- protolytic elimination of CH$_{4}$ from AlH(CH$_{3}$O)(CH$_{3}$) + CH$_{3}$OH to form AlH(CH$_{3}$O)$_{2}$ in the gas phase: PW6B95-D3(BJ)//ωB97X-D3(BJ) (remark: the same calculation in ωB97M-V missed its lab check on activation energies) enthalpy barrier at 298 K with respect to the free reactants on the singlet potential energy surface -12.2 kJ/mol
- gas-phase protolysis Hf(N(CH3)2)3Cp + CH3OH → Hf(N(CH3)2)2(CH3O)Cp + HN(CH3)2: PW6B95-D3(BJ)//ωB97X-D3(BJ) (remark: the same calculation in ωB97M-V missed its lab check on activation energies; a lower saddle may exist) enthalpy barrier at 298 K with respect to the free reactants on the singlet potential energy surface -21.2 kJ/mol
- the gas-phase abstraction Ta(CH3)3Cl2 + NH2 → Ta(CH2)(CH3)2Cl2 + NH3: ωB97M-V//ωB97X-D3(BJ) (remark: this method missed its lab check on activation energies) activation enthalpy ΔH‡ at 298 K for the doublet pathway from isolated reactants 16.8 kJ/mol
- the gas-phase ligand exchange Ti(N(CH3)2)2Cl2 + SiH3N(CH3)2 → Ti(N(CH3)2)3Cl + SiH3Cl: ωB97M-V//ωB97X-D3(BJ) (remark: not checked against measurements) enthalpy barrier at 298 K with respect to the free reactants on the singlet potential energy surface 51.7 kJ/mol
- the gas-phase abstraction Ir(Me-amd)(CO)2 + CH3 → Ir(CH3NC(CH2)NCH3)(CO)2 + CH4, Me-amd: N,N'-dimethylacetamidinate: r2SCAN-D4//ωB97X-D3(BJ) (remark: the same calculation in ωB97M-V missed its lab check on activation energies) activation enthalpy ΔH‡ at 298 K for the doublet pathway from isolated reactants 21.8 kJ/mol
- gas-phase protolysis Ir(CH2CHCHCH2)Cp + HCl → Ir(CH2CHCHCH2)Cl + CpH: ωB97M-V//ωB97X-D3(BJ) (remark: this method missed its lab check on activation energies) enthalpy barrier at 298 K with respect to the free reactants on the singlet potential energy surface 120.7 kJ/mol
- protolytic elimination of HF from IrF$_{6}$ + CH$_{3}$CH$_{2}$OH to form Ir(CH$_{3}$CH$_{2}$O)F$_{5}$ in the gas phase: ωB97M-V//ωB97X-D3(BJ) (remark: this method missed its lab check on activation energies; strong spin-orbit coupling is left out) activation enthalpy ΔH‡ at 298 K (quartet pathway, relative to isolated reactants) 66.2 kJ/mol
- protolytic elimination of CH$_{4}$ from SiCl$_{2}$(CH$_{3}$)$_{2}$ + HCl to form SiCl$_{3}$CH$_{3}$ in the gas phase: CCSD(T)//ωB97X-D3(BJ) (remark: the same calculation in ωB97M-V missed its lab check on activation energies) enthalpy barrier at 298 K with respect to the free reactants on the singlet potential energy surface 196.0 kJ/mol
- protolytic elimination of HCl from Ti(CH$_{3}$)Cl$_{3}$ + HI to form Ti(CH$_{3}$)Cl$_{2}$I in the gas phase: PBE0-D3(BJ)//ωB97X-D3(BJ) (remark: the same calculation in ωB97M-V missed its lab check on activation energies) enthalpy barrier at 298 K with respect to the free reactants on the singlet potential energy surface 42.8 kJ/mol
- the gas-phase protolysis SiBr2I2 + HI → SiBrI3 + HBr: PBE0-D3(BJ)//ωB97X-D3(BJ) (remark: the same calculation in ωB97M-V missed its lab check on activation energies) enthalpy barrier at 298 K with respect to the free reactants on the singlet potential energy surface 146.8 kJ/mol
- protolytic elimination of H$_{2}$ from GeH$_{2}$(OH)$_{2}$ + H$_{2}$O to form GeH(OH)$_{3}$ in the gas phase: r2SCAN-D4//ωB97X-D3(BJ) (remark: the same calculation in ωB97M-V missed its lab check on activation energies) enthalpy barrier at 298 K with respect to the free reactants on the singlet potential energy surface 128.3 kJ/mol
- gas-phase reaction of SiF$_{2}$(CH$_{3}$)(N(CH$_{3}$)$_{2}$) with HF giving SiF$_{3}$N(CH$_{3}$)$_{2}$ and CH$_{4}$: CCSD(T)//ωB97X-D3(BJ) (remark: the same calculation in ωB97M-V missed its lab check on activation energies) enthalpy barrier at 298 K with respect to the free reactants on the singlet potential energy surface 138.0 kJ/mol
- gas-phase ligand exchange PtH(CH3)2Cp + BH3 → PtH2(CH3)Cp + BH2CH3: ωB97M-V//ωB97X-D3(BJ) (remark: not checked against measurements; a lower saddle may exist) enthalpy barrier at 298 K with respect to the free reactants on the singlet potential energy surface 65.2 kJ/mol
- reaction WOCl$_{4}$ + CH$_{3}$C(O)OH → WO(CH$_{3}$C(O)O)Cl$_{3}$ + HCl in the gas phase: PW6B95-D3(BJ)//ωB97X-D3(BJ) (remark: the same calculation in ωB97M-V missed its lab check on activation energies) enthalpy barrier at 298 K with respect to the free reactants on the singlet potential energy surface -13.7 kJ/mol
- protolytic elimination of HF from MoF$_{5}$ + H$_{2}$O$_{2}$ to form Mo(OOH)F$_{4}$ in the gas phase: PBE0-D3(BJ)//ωB97X-D3(BJ) (remark: the same calculation in ωB97M-V missed its lab check on activation energies) activation enthalpy ΔH‡ at 298 K for the doublet pathway from isolated reactants -8.6 kJ/mol
- oxidative addition [Rh(Me-amd)(CO)] + HF → [RhH(Me-amd)F(CO)] in the gas phase, Me-amd: N,N'-dimethylacetamidinate: ωB97M-V//ωB97X-D3(BJ) (remark: this method missed its lab check on activation energies) enthalpy barrier at 298 K with respect to the free reactants on the singlet potential energy surface 9.9 kJ/mol
- gas-phase reaction MoO2Br2 + Si(NH2)(OSiH3)3 → MoO(OSi(OSiH3)3)(NH2)Br2, second reactant: a molecular model of an amino group on oxide; surface modeled: silicon oxynitride: PBE0-D3(BJ)//ωB97X-D3(BJ) (remark: not checked against measurements; another of the model's groups binds in the highest saddle, which may lie too low) enthalpy barrier at 298 K with respect to the free reactants on the singlet potential energy surface 2.5 kJ/mol
- the gas-phase protolysis InCl3 + CH3SH → In(CH3S)Cl2 + HCl: PBE0-D3(BJ)//ωB97X-D3(BJ) (remark: the same calculation in ωB97M-V missed its lab check on activation energies; the saddle lies below the separated products) enthalpy barrier at 298 K with respect to the free reactants on the singlet potential energy surface -20.8 kJ/mol
- the gas-phase protolysis SiH(N(CH3)2)3 + HCl → SiCl(N(CH3)2)3 + H2: PBE0-D3(BJ)//ωB97X-D3(BJ) (remark: the same calculation in ωB97M-V missed its lab check on activation energies) enthalpy barrier at 298 K with respect to the free reactants on the singlet potential energy surface 98.9 kJ/mol
- protolytic elimination of HF from GaF$_{3}$ + PH$_{3}$ to form Ga(PH$_{2}$)F$_{2}$ in the gas phase: PW6B95-D3(BJ)//ωB97X-D3(BJ) (remark: the same calculation in ωB97M-V missed its lab check on activation energies) enthalpy barrier at 298 K with respect to the free reactants on the singlet potential energy surface 34.2 kJ/mol
- protolytic elimination of CH$_{4}$ from SiCl(CH$_{3}$)$_{3}$ + PH$_{3}$ to form CH$_{3}$SiCl(CH$_{3}$)PH$_{2}$ in the gas phase: ωB97M-V//ωB97X-D3(BJ) (remark: this method missed its lab check on activation energies) enthalpy barrier at 298 K with respect to the free reactants on the singlet potential energy surface 275.0 kJ/mol
- gas-phase reaction Hf(MeCp)2(CH3)2 + Si(OH)2(OSiH3)2 → Hf(OSi(OH)(OSiH3)2)(MeCp)2(CH3) + CH4, second reactant: a molecular model of a geminal silanol; surface modeled: silica: PW6B95-D3(BJ)//ωB97X-D3(BJ) (remark: not checked against measurements) enthalpy barrier at 298 K with respect to the free reactants on the singlet potential energy surface -10.1 kJ/mol
- Cu(Me-amd)(g) + CH$_{3}$(g) → Cu(CH$_{3}$NC(CH$_{3}$)NCH$_{2}$)(g) + CH$_{4}$(g), Me-amd: N,N'-dimethylacetamidinate: r2SCAN-D4//ωB97X-D3(BJ) (remark: the same calculation in ωB97M-V missed its lab check on activation energies) activation enthalpy ΔH‡ at 298 K for the doublet pathway from isolated reactants -76.8 kJ/mol
- gas-phase ligand exchange Cu(P(CH3)3)(acac) + Zn(C2H5)2 → Cu(P(CH3)3)(C2H5) + Zn(C2H5)(acac), acac: acetylacetonate: PBE0-D3(BJ)//ωB97X-D3(BJ) (remark: not checked against measurements; the saddle lies below the separated products; a lower saddle may exist) enthalpy barrier at 298 K with respect to the free reactants on the singlet potential energy surface -23.2 kJ/mol
- the gas-phase addition W((CH3)3CN)2(N(CH3)2)2 + CH3OH → W((CH3)3CNH)((CH3)3CN)(N(CH3)2)2(CH3O): r2SCAN-D4//ωB97X-D3(BJ) (remark: not checked against measurements) enthalpy barrier at 298 K with respect to the free reactants on the singlet potential energy surface 15.0 kJ/mol
- gas-phase protolysis RuCp2 + CH3SH → Ru(CH3S)Cp + CpH: PW6B95-D3(BJ)//ωB97X-D3(BJ) (remark: the same calculation in ωB97M-V missed its lab check on activation energies; the saddle lies below the separated products; part of the path wasn't followed, so the barrier may be higher) enthalpy barrier at 298 K with respect to the free reactants on the singlet potential energy surface 169.0 kJ/mol
- protolytic elimination of CH$_{3}$OH from SiI$_{2}$(OCH$_{3}$)$_{2}$ + HI to form SiI$_{3}$OCH$_{3}$ in the gas phase: CCSD(T)//ωB97X-D3(BJ) (remark: the same calculation in ωB97M-V missed its lab check on activation energies; its basis overbinds saddles with such heavy atoms, so the barrier is probably too low) enthalpy barrier at 298 K with respect to the free reactants on the singlet potential energy surface 87.5 kJ/mol
- the gas-phase protolysis SiF3I + HI → SiF2I2 + HF: PW6B95-D3(BJ)//ωB97X-D3(BJ) (remark: the same calculation in ωB97M-V missed its lab check on activation energies) enthalpy barrier at 298 K with respect to the free reactants on the singlet potential energy surface 169.0 kJ/mol
- gas-phase proton-transfer reaction Al(CH3)Cl2 + HCl → AlCl3 + CH4: ωB97M-V//ωB97X-D3(BJ) (remark: this method missed its lab check on activation energies) enthalpy barrier at 298 K with respect to the free reactants on the singlet potential energy surface 14.8 kJ/mol
- addition reaction WOCl$_{4}$ + HBr → W(OH)BrCl$_{4}$ in the gas phase: ωB97M-V//ωB97X-D3(BJ) (remark: not checked against measurements) enthalpy barrier at 298 K with respect to the free reactants on the singlet potential energy surface 95.0 kJ/mol
- gas-phase abstraction Ni(Me-amd)2 + H → Ni(CH3NC(CH3)NCH2)(Me-amd) + H2, Me-amd: N,N'-dimethylacetamidinate: r2SCAN-D4//ωB97X-D3(BJ) (remark: the same calculation in ωB97M-V missed its lab check on activation energies; spin-contaminated) activation enthalpy ΔH‡ at 298 K for the doublet pathway from isolated reactants -58.1 kJ/mol
- gas-phase abstraction Rh(MeCp)(chd) + H → Rh(cyclo[CH2CHCHCHCHCH])(MeCp) + H2, chd: 1,3-cyclohexadiene: ωB97M-V//ωB97X-D3(BJ) (remark: this method missed its lab check on activation energies) activation enthalpy ΔH‡ at 298 K for the doublet pathway from isolated reactants 11.0 kJ/mol